First-principles data

A Si atom (in C3H7O2Si; bonded to O and 2 C, and to O of the surface) of the adsorbed product of the step O-SiMe2(NMe2)* + HCOOH → O-SiMe2(O2CH)* + HNMe2 (earlier: SiMe2(NMe2)2 binds at O-H and loses NMe2 as HNMe2) on α-cristobalite SiO2(101) with 4.9 single silanols per nm² (coverage 0.61 per nm²) was studied in r²SCAN ΔSCF on r²SCAN+rVV10 geometries (remark: not checked against measurements; the product may have lower forms), where its Si 2p3/2 core-level shift relative to Si bonded to 2 N and 2 C in gas-phase SiMe2(NMe2)2 equals 1.95 eV, its initial-state part of the Si 2p3/2 shift (relative to Si bonded to 2 N and 2 C in gaseous SiMe2(NMe2)2) equals 2.18 eV and its final-state (screening) part of the Si 2p3/2 shift (relative to Si bonded to 2 N and 2 C in gaseous SiMe2(NMe2)2) equals -0.23 eV.